TiNbRu2 [Fm-3m], (110) surface, 8.7 Å film
functional: DFT-PBEsol
workfunction: 4.5 eV